Simulation summary

With r2SCAN, we obtain for orthorhombic Cd6SSe5(010) surface in Cmmm (16.8 Å thick layer) an electron affinity of 5.11 eV.
Calculations on a (001)-oriented surface of cubic IrBiTe (iridium bismuth telluride) in P2_13 (13.0 Å thick layer) with r²SCAN+SOC yield an electron affinity of 4.39 eV.
With MS-PBEl, we obtain for a (110)-oriented surface of monoclinic GaTaO4 (gallium tantalum oxide) in C2/m (10.8 Å thick layer) an electron affinity of 2.93 eV.
Calculations on orthorhombic SnGe2Se2Te(110) surface in Cmc2_1 (11.4 Å thick layer) with N12-SX yield an electron affinity of 3.14 eV.
With r2SCAN, we obtain for monoclinic Cd4S3Se(010) surface in C2/m (3.9 Å thick layer) an electron affinity of 4.17 eV.
With r²SCAN+rVV10, we obtain for the (010) surface of ScBi3O6 in P21/c (12.3 Å film) an electron affinity of 2.99 eV.
Calculations on an atomically thin sheet of rhombohedral Cu2SnCl6 (copper tin chloride) in R-3 (1-layer slab) with r²SCAN+D3(BJ) yield an electron affinity of 4.97 eV.
With SCAN+rVV10, we obtain for a (010)-oriented surface of orthorhombic YCuO3 (yttrium copper oxide) in Pbcm (18.2 Å thick layer) an electron affinity of 4.92 eV.
With WC, we obtain for hexagonal intermetallic RbK2Bi(11-20) surface in P-6m2 (12.4 Å thick layer) an electron affinity of 1.55 eV.
Calculations on the (010) surface of InSb2Se in P-1 (7.0 Å film) with HSE06 yield an electron affinity of 3.45 eV.
Calculations on the (11-20) surface of RaO in P63/mmc (11.6 Å film) with r2SCAN yield an electron affinity of 0.70 eV.
With HSE06, we obtain for the (010) surface of SrWO4 in P2/c (17.3 Å film) an electron affinity of 3.05 eV.